First-principles data

HSE06 hybrid DFT predicts that a CuFe2S3(010) slab in Pnma (film thickness 9.6 Å) (remark: doubtful) has a calculated minimum vertical band gap of 0.965 eV. DFT-LDA predicts that Zn substituting for Co in a sheet of CoAlCl6 (1 in 4) (remark: doubtful) has a vacuum work function of 7.1 eV. DFT (PBEsol) predicts that a neutral missing tellurium atom (site 4 of 5) in Hg7ZnTe8 in Amm2 (vs. pure elements, 32 atoms/cell) has a formation enthalpy of 1.6 eV. HSE06 hybrid DFT gives mercury substituting for gallium in GaAl2P2Sb in I-4m2 (1 out of 5) a calculated largest eigenvalue gap in the neighborhood of the Fermi level of 1.596 eV and a calculated energy separation between the highest filled and lowest empty states of 0.000 eV. HSE06 hybrid DFT gives a RuFeIrSi(110) slab in F-43m (film thickness 6.2 Å) (remark: doubtful: it includes the strain energy of another functional's geometry) a specific surface energy of 2.2 J m-2. HISS gives the (101) surface of Ti3Sb in I4/mcm (11.6 Å film) (remark: doubtful: it includes the strain energy of another functional's geometry) a specific surface energy of 1.6 J m-2. r2SCAN meta-GGA predicts that a Fe3Sn(111) slab in Pm-3m (film thickness 4.3 Å) has a vacuum work function of 4.6 eV. r2SCAN meta-GGA gives a CaCuBi(110) slab in F-43m (film thickness 7.0 Å) (remark: doubtful: it includes the strain energy of another functional's geometry) a specific surface energy of 0.8 J m-2. DFT (PBEsol) predicts that a neutral missing ruthenium atom in TiRuGe in Pnma (vs. pure elements, 24 atoms/cell) has a formation enthalpy of 1.5 eV. PBEsol+DMFT gives the (110) surface of Hf2TaRu in P4/mmm (4.5 Å film) a largest persistent d-electron local moment in the paramagnet of 0.064 μ_B, a highest instantaneous on-site magnetic moment of the d electrons of 1.496 μ_B and a mass enhancement factor of 1.018. PET-OMat-S+D3(BJ) (machine-learned potential) predicts that an atomically thin sheet of SrThBr6 in Pmma (2-layer slab) has a cleavage energy of 0.2 J m-2. Stillinger-Weber (force field) gives Cd5HgTe6 in C2 (remark: without LO-TO splitting) a highest Γ-point phonon frequency of 201 1/cm. HSE06 hybrid DFT predicts that bromine substituting for fluorine (2-fold site) in SrYF5 in C2/c (1 out of 20) has a substitution energy of 3.8 eV. LAK predicts that Ni6AuAg3Sn2 in P3m1 (remark: doubtful: it includes the strain energy of another functional's geometry) has a formation enthalpy of 0.2 eV per atom. TM predicts that a neutral missing tantalum atom in TaIr2Ga in P4/mmm (vs. pure elements, 32 atoms/cell) (remark: doubtful: it includes the strain energy of another functional's geometry) has a formation enthalpy of 3.9 eV. optB86b-vdW gives WFe2Ni in I-4m2 a density of states N(E) averaged over approximately E_F ± 0.2 eV of 0.727 states/eV per atom, a ⟨v_F⟩ of 3.359 10⁵ m/s, a spin polarization around the Fermi energy of -16.47 % and a largest local spin magnetic moment μ_spin of 1.938 μ_B.